First-principles data

We ran MACE-MPA-0 (machine-learned potential) on the (11-20) surface of Pd2NiAu [R-3m] (9.6 Å film) and found that its surface energy σ is 1.39 J/m^2.
We ran r2SCAN on a phosphorus dopant on a carbon site (P_{C}) in Ti4SiC2S [P-6m2] (1 in 8) and found that its density of electronic states g(E) within roughly 0.4 eV on either side of the Fermi level is 0.394 states/eV per atom.
When Y2HfP3 [I4/mmm] is calculated with SevenNet-l3i5 (machine-learned potential), the mean atomic volume is 21.1 Å^3/atom.
We ran AM05 on Ni2CuZn5 [I4/mmm] and found that its density of electronic states g(E) within roughly 0.4 eV on either side of the Fermi level is 0.407 states/eV per atom.
We ran HSE06 on a vanadium dopant on an aluminum site in B20 PtAl (1 in 32) and found that its substitutional energy is 1.93 eV.
When a hafnium dopant on a niobium site (Hf_{Nb}) (15-fold site) in Nb5AlSn2 [C2/c] (1 in 20) is calculated with PBEsol (remark: doubtful: the cells may differ in a second way, such as a distortion that only some of them made, so their differences needn't come from the stated change), the density of electronic states g(E) within roughly 0.4 eV on either side of the Fermi level is 0.645 states/eV per atom.
When Sc2InAl5N8 [Pm] is calculated with DD-PBE0, the theoretical maximum gap around the Fermi energy is 4.415 eV and the theoretical energy gap between occupied and unoccupied states is 4.415 eV.
We ran r2SCAN on Sr substituting for Ba in BaZn2 [Imma] (1 in 8) and found that its density of electronic states g(E) within roughly 0.4 eV on either side of the Fermi level is 0.627 states/eV per atom.
When HgHI [P1] is calculated with PBEsol+D3 (remark: doubtful: it includes the strain energy of another functional's geometry), the E_f is -0.27 eV atom⁻¹.
When the (110) surface of IrCo2Ga [F-43m] (6.2 Å film) is calculated with r2SCAN, the average nearest-neighbour interatomic distance is 2.492 angstrom, the z_max − z_min of the slab's atomic positions is 4.467 angstrom and the shortest interatomic distance is 2.453 angstrom.
When a neutral carbon vacancy defect (v_{C}) in KCuC2 [P4_2/mmc] (32-atom cell) is calculated with PBEsol, the net magnetic moment of the simulation cell (spin only) is 2 μ_B and the maximum atom-resolved spin moment is 0.645 μ_B.
We ran GAM on La8Ga6AlTl [Fmm2] and found that its density of electronic states g(E) within roughly 0.4 eV on either side of the Fermi level is 1.474 states/eV per atom.